DFT results

## a-HfO2 slab with 6.7 surface OH per nm², reaction O-H* + HfCl4 → O-HfCl3* + HCl at a full inhibitor layer of 1-hexyne (bound by BuCCH + OH* → C6H9* + H2O; 5.0 per nm²), less one molecule per cell,, 1.19 nm² cell, gas at 10 Pa
transition-state theory on rev-vdW-DF2//r²SCAN+rVV10 results
remark: not checked against measurements; from a constrained structure, not a true saddle; one patch of a glass that a learned potential made; the separated products may be too high; the true top may be higher; with estimated vibrations
log10 of the net rate per site in s⁻¹, ignoring competing reactions (150 °C): -0.9
log10 of the net rate per site in s⁻¹, ignoring competing reactions (250 °C): -0.9
log10 of the net rate per site in s⁻¹, ignoring competing reactions (350 °C): -1.0